Within HSE06 on r2SCAN geometries, an O atom (bonded to 2 In, 1 Ga and 1 Zn; 3.11 Å from the defect) at an O vacancy holding one H (charge -1; as H on metal; the missing O was bonded to 1 In and 3 Ga; nearest metals Ga at 2.0 Å, Ga at 2.2 Å, Ga at 2.5 Å, In at 2.5 Å and In at 2.9 Å) in amorphous InGaZnO4 (remark: such values missed their lab check; a learned potential made the glass; metals trap two of the electrons, and in HSE06 such forms are almost never as stable as charge +1) is found to have a ¹⁷O C_Q of 3.36 MHz.